Computed values

1. zincite (ZnO), N(O)–Cu(Zn) complex, charge +3, spin 1/2, about Cs symmetry, nucleus: Zn with 3 O at 1.91 Å, 3.16 Å from the atom with the most spin, mean of 2 alike: r²SCAN on HSE06 geometries (remark: may be spin-contaminated; the isotropic part lacks core polarization) ⁶⁷Zn isotropic hyperfine interaction A_iso 5.63 MHz, Zn-67 anisotropic HFCC A_dip (A∥ = A_iso + 2A_dip) 1.49 MHz
2. monoclinic InGaZnO4 (P2/m), Zn(Ga)–W(In) complex, Ga and Zn ordered in rows, charge +1, spin 1/2, on the In site with 6 O at a mean 2.19 Å, about C1 symmetry, nucleus: Zn with 4 O at 1.96 to 2.04 Å, 3.61 Å from the atom with the most spin: HSE06 (remark: the isotropic part lacks core polarization) ⁶⁷Zn isotropic hyperfine interaction A_iso 5.14 MHz, Zn-67 anisotropic HFCC A_dip (A∥ = A_iso + 2A_dip) 0.29 MHz